crystal	system	theory	remark	energy relative to the polar phase [meV per 4-atom cell]
SnSiSSe monolayer of the SnS structure type whose top side carries Si and Se and whose bottom side carries Sn and S	second-lowest form kept from a search in a 2×2 cell, on the polar form's lattice, space group P1	r²SCAN+rVV10	not checked against measurements; the gap closes away from the polar form, so it's sensitive to the k-mesh; only roughly relaxed, and may have returned to the polar or another known form	-99.00